According to DFT-r2SCAN, rhombohedral PaCuCl$_{6}$ (space group R3) has a clamped-ion dielectric permittivity ε(∞) of 4.21, a frequency of the lowest-lying optical mode of -22 1/cm and a frequency of the highest optical mode at the Γ point (LO–TO splitting included) of 326 1/cm.

At the DFT-r2SCAN level, rhombohedral YLiSe$_{2}$ (space group R$\bar{3}$m) shows a clamped-ion dielectric permittivity ε(∞) of 6.08.

At the DFT-r2SCAN level, monoclinic sodium hydroxide (NaOH) (space group Cm) shows a clamped-ion dielectric permittivity ε(∞) of 2.26, a minimum optical phonon frequency at q = 0 of 115 1/cm, a frequency of the highest optical mode at the Γ point (LO–TO splitting included) of 3772 1/cm and an average polar-mode frequency ⟨ω⟩ of 187 1/cm.

According to DFT-r2SCAN, monoclinic TlCsO$_{2}$ (space group C2/c) has a clamped-ion dielectric permittivity ε(∞) of 3.56, a minimum optical phonon frequency at q = 0 of 56 1/cm and a frequency of the highest optical mode at the Γ point (LO–TO splitting included) of 628 1/cm.

According to DFT-r2SCAN, orthorhombic BaNdO$_{4}$B (space group Amm2) has a clamped-ion dielectric permittivity ε(∞) of 3.50, a minimum optical phonon frequency at q = 0 of 42 1/cm, a frequency of the highest optical mode at the Γ point (LO–TO splitting included) of 1367 1/cm and an average polar-mode frequency ⟨ω⟩ of 141 1/cm.

At the DFT-r2SCAN level, rhombohedral WHfLi$_{2}$O$_{6}$ (space group R3) shows a clamped-ion dielectric permittivity ε(∞) of 4.72, a minimum optical phonon frequency at q = 0 of 146 1/cm, a frequency of the highest optical mode at the Γ point (LO–TO splitting included) of 907 1/cm and an average polar-mode frequency ⟨ω⟩ of 186 1/cm.

At the DFT-r2SCAN level, TiReO5CN (space group Cm) shows a clamped-ion dielectric permittivity ε(∞) of 4.78.

At the DFT-r2SCAN level, hexagonal AuLaO$_{2}$ (space group P6$_{3}$/mmc) shows a clamped-ion dielectric permittivity ε(∞) of 4.74, a frequency of the lowest-lying optical mode of 17 1/cm and a maximum vibrational wavenumber of 655 1/cm.

According to DFT-r2SCAN, thortveitite-type calcium pyroarsenate (space group C2/m) has a clamped-ion dielectric permittivity ε(∞) of 2.89, a minimum optical phonon frequency at q = 0 of -59 1/cm and a frequency of the highest optical mode at the Γ point (LO–TO splitting included) of 981 1/cm.

At the DFT-r2SCAN level, tetragonal ordered Hg$_{0.5}$Cd$_{0.5}$Se$_{2}$C$_{2}$N$_{2}$ (space group I$\bar{4}$) shows a clamped-ion dielectric permittivity ε(∞) of 3.58, a minimum optical phonon frequency at q = 0 of 35 1/cm and a frequency of the highest optical mode at the Γ point (LO–TO splitting included) of 2197 1/cm.

At the DFT-r2SCAN level, orthorhombic K$_{3}$YB$_{2}$O$_{6}$ (space group Pnnm) shows a clamped-ion dielectric permittivity ε(∞) of 2.70, a minimum optical phonon frequency at q = 0 of 32 1/cm, a frequency of the highest optical mode at the Γ point (LO–TO splitting included) of 1339 1/cm and an average polar-mode frequency ⟨ω⟩ of 127 1/cm.

At the DFT-r2SCAN level, rhombohedral TiURb$_{2}$O$_{6}$ (space group R3m) shows a clamped-ion dielectric permittivity ε(∞) of 5.73, a minimum optical phonon frequency at q = 0 of 103 1/cm, a frequency of the highest optical mode at the Γ point (LO–TO splitting included) of 781 1/cm, a lowest polar transverse optical phonon frequency ω$_{TO}$ of 103 1/cm and a birefringence in the static limit of 4.25.

At the DFT-r2SCAN level, Rb2GeF6 (space group P-3m1) shows a clamped-ion dielectric permittivity ε(∞) of 2.07, a minimum optical phonon frequency at q = 0 of 71 1/cm and a frequency of the highest optical mode at the Γ point (LO–TO splitting included) of 634 1/cm.

According to DFT-r2SCAN, orthorhombic HfPbSe$_{3}$ (space group Pnma) has a clamped-ion dielectric permittivity ε(∞) of 9.18.

At the DFT-r2SCAN level, CaZrF6 (space group P42/m) shows a clamped-ion dielectric permittivity ε(∞) of 2.43, a minimum optical phonon frequency at q = 0 of 77 1/cm, a frequency of the highest optical mode at the Γ point (LO–TO splitting included) of 640 1/cm and an average polar-mode frequency ⟨ω⟩ of 104 1/cm.

According to DFT-r2SCAN, hexagonal SnNaP (space group P6$_{3}$mc) has a clamped-ion dielectric permittivity ε(∞) of 8.90.